wurtzite AlN, pair made of a C dopant on a N site and a B dopant on an Al site, charge 0, spin 1/2, about C1 symmetry, nucleus: Al with 3 N at 1.87 to 1.90 Å and 1 C at 2.00 Å, 2.0 Å from the atom with the most spin / DFT-HSE06 (remark: the isotropic part lacks core polarization) / smallest-magnitude principal component of A(²⁷Al) -16.2 MHz / aluminum-27 A-tensor principal value ranked second by magnitude -23.1 MHz / ²⁷Al principal hyperfine constant A$_{ii}$ (largest in magnitude) -24.2 MHz
sapphire (Al$_{2}$O$_{3}$), Tc dopant on an Al site, charge +3, spin 1/2, about C1 symmetry, nucleus: Al with 6 O at 1.79 to 2.11 Å, 2.91 Å from the atom with the most spin / DFT-HSE06 (remark: the isotropic part lacks core polarization) / smallest-magnitude principal component of A(²⁷Al) 15.4 MHz / aluminum-27 A-tensor principal value ranked second by magnitude 15.8 MHz / ²⁷Al principal hyperfine constant A$_{ii}$ (largest in magnitude) 20.9 MHz